tetragonal ClKMoO₅P (#129), selenium-on-phosphorus substitution (Se_P), 1-in-4 replacement | HISS (remark: doubtful) | computed widest gap near the Fermi level 3.503 eV